First-principles data

crystal & case & method & remark & ⁶⁷Zn quadrupole coupling constant (C_Q) [MHz] \\
\hline
amorphous phase of InGaZnO$_{4}$ (3 K/ps quench) & Zn atom (bonded to 4 O; 2.36 Å from the defect) at interstitial H (charge +1; as a hydroxyl; nearest metals Zn at 2.4 Å, Zn at 2.5 Å, In at 2.6 Å, Ga at 2.9 Å and In at 3.0 Å) & LAK on r2SCAN geometries & such values missed their lab check; a learned potential made the glass; includes a lasting rearrangement of the glass & 25.2 \\